V4SrO10 in P-1 was studied in derived from Berry phases for the Born charges (r2SCAN+U), where its largest principal Born charge of V equals 5.94 e.